{"formula": "TiAl3C3", "sg": "P63/mmc", "case": "N substituting for C (3-fold site), 1 in 18", "xc": "DFT-PBE", "substitution energy E_sub [eV]": -1.33}
{"formula": "rhombohedral ordered Sn0.25Si0.75", "sg": "R-3m, no. 166", "case": "aluminum at the tin position, 1 in 8", "xc": "r²SCAN+SOC", "remark": "doubtful: it includes the strain energy of another functional's geometry", "substitution energy E_sub [eV]": -0.13}
{"formula": "hexagonal NbSSe", "sg": "P-6m2, no. 187", "case": "bismuth at the niobium position (next to 6 S), 1 in 8", "xc": "rVV10", "remark": "doubtful: it includes the strain energy of another functional's geometry", "substitution energy E_sub [eV]": 3.78}
{"formula": "trigonal GaIn2N3", "sg": "P3m1, no. 156", "case": "aluminum at the gallium position (site 1 of 2), 1 in 6", "xc": "DFT-PBE", "remark": "doubtful", "substitution energy E_sub [eV]": -1.63}
{"formula": "Ti4CN3", "sg": "P4/mmm", "case": "B substituting for N (site 2 of 2), 1 in 12", "xc": "DFT-PBE", "substitution energy E_sub [eV]": 2.46}
{"formula": "triclinic Sn4LiNaAs4", "sg": "P-1, no. 2", "case": "indium at the tin position (site 1 of 2), 1 in 12", "xc": "DFT-PBE", "substitution energy E_sub [eV]": 0.21}
{"formula": "orthorhombic AlGaMgO4", "sg": "Imma, no. 74", "case": "zinc at the magnesium position, 1 in 4", "xc": "DFT-PBEsol", "substitution energy E_sub [eV]": 2.49}
{"formula": "TiNbAl6", "sg": "C2/m", "case": "Ga substituting for Al (next to 8 Al, 1 Nb and 3 Ti), 1 in 18", "xc": "DFT (r2SCAN)", "substitution energy E_sub [eV]": 0.08}
{"formula": "Hf3W3Al2C4", "sg": "P3m1", "case": "Zr substituting for Hf (site 2 of 3), 1 in 12", "xc": "DFT-PBEsol", "remark": "doubtful: the cells may differ in a second way, such as a distortion that only some of them made, so their differences needn't come from the stated change", "substitution energy E_sub [eV]": 0.02}
{"formula": "Ti2Pt2GeSi", "sg": "P-4m2", "case": "As substituting for Ge, 1 in 4", "xc": "DFT-PBE", "substitution energy E_sub [eV]": 0.80}
{"formula": "ilmenite-type LiAsO3", "sg": "R-3, no. 148", "case": "fluorine at the oxygen position, 1 in 24", "xc": "DFT (r2SCAN)", "remark": "doubtful: it includes the strain energy of another functional's geometry", "substitution energy E_sub [eV]": 0.67}
{"formula": "Pt6ZnSn", "sg": "P4/mmm", "case": "Ga substituting for Zn, 1 in 4", "xc": "PET-OMAD-S (machine-learned potential)", "substitution energy E_sub [eV]": -0.51}